Calculations on HIO3 (P212121) with r2SCAN+rVV10 yield an average phonon frequency of the H atoms of 1577 cm⁻¹, an average phonon frequency of the I atoms of 189 cm⁻¹ and an average phonon frequency of the O atoms of 412 cm⁻¹. With r2SCAN+U, we obtain for LaVO₃ (P2₁/c, no. 14) an average phonon frequency of the La atoms of 126 cm⁻¹, an average phonon frequency of the V atoms of 309 cm⁻¹ and an average phonon frequency of the O atoms of 387 cm⁻¹. Calculations on AgIn₄AlTe₈ (P4̄2m, no. 111) with r2SCAN+rVV10 yield an average phonon frequency of the Ag atoms of 79 cm⁻¹, an average phonon frequency of the In atoms of 114 cm⁻¹, an average phonon frequency of the Al atoms of 271 cm⁻¹ and an average phonon frequency of the Te atoms of 102 cm⁻¹. With r2SCAN meta-GGA, we obtain for AgCu₂RuF₈ (P1̄, no. 2) an average phonon frequency of the Ag atoms of 93 cm⁻¹, an average phonon frequency of the Cu atoms of 179 cm⁻¹, an average phonon frequency of the Ru atoms of 249 cm⁻¹ and an average phonon frequency of the F atoms of 284 cm⁻¹. Calculations on AgCu₂AsS₄ (I4̄2m, no. 121) with r2SCAN meta-GGA yield an average phonon frequency of the Ag atoms of 71 cm⁻¹, an average phonon frequency of the Cu atoms of 110 cm⁻¹, an average phonon frequency of the As atoms of 200 cm⁻¹ and an average phonon frequency of the S atoms of 249 cm⁻¹. Calculations on ScSnMoO₆ (P4₂nm, no. 102) with r2SCAN+U yield an average phonon frequency of the Sc atoms of 272 cm⁻¹, an average phonon frequency of the Sn atoms of 204 cm⁻¹, an average phonon frequency of the Mo atoms of 254 cm⁻¹ and an average phonon frequency of the O atoms of 447 cm⁻¹. With r2SCAN+U, we obtain for Sr2Ti6O13 (C2/m) an average phonon frequency of the Sr atoms of 96 cm⁻¹, an average phonon frequency of the Ti atoms of 314 cm⁻¹ and an average phonon frequency of the O atoms of 416 cm⁻¹. With r2SCAN meta-GGA, we obtain for K2PbO3 (P63/mcm) an average phonon frequency of the K atoms of 154 cm⁻¹, an average phonon frequency of the Pb atoms of 125 cm⁻¹ and an average phonon frequency of the O atoms of 345 cm⁻¹. With r2SCAN meta-GGA, we obtain for MnSc2Se4 (Fd-3m) an average phonon frequency of the Mn atoms of 158 cm⁻¹, an average phonon frequency of the Sc atoms of 196 cm⁻¹ and an average phonon frequency of the Se atoms of 140 cm⁻¹. With r2SCAN+rVV10, we obtain for MnGeS₃ (P2₁/c, no. 14) an average phonon frequency of the Mn atoms of 147 cm⁻¹, an average phonon frequency of the Ge atoms of 210 cm⁻¹ and an average phonon frequency of the S atoms of 246 cm⁻¹. Calculations on 24R-SiC with r2SCAN meta-GGA yield an average phonon frequency of the Si atoms of 470 cm⁻¹ and an average phonon frequency of the C atoms of 735 cm⁻¹. With r2SCAN meta-GGA, we obtain for PtAlCrO6 (P42nm) an average phonon wavenumber of 442 cm⁻¹, a Debye temperature ΘD based on the mean phonon frequency ⟨ω⟩ of 847 K, a largest gap in the phonon spectrum of 33 cm⁻¹, a ZPVE of 82.2 meV atom⁻¹ and a cV(298 K) of 0.416 kJ/(kg K).